BEEF-vdW run on orthorhombic FeCoNi₃ in Cmcm, No. 63, (110)-oriented surface, 13.8 Å film finished: DOS within ~0.2 eV of E_F = 1.003 states/eV per atom, electron spin polarization in an energy window around E_F = -71.45 %, largest single-site spin moment (m_max) = 2.871 μ_B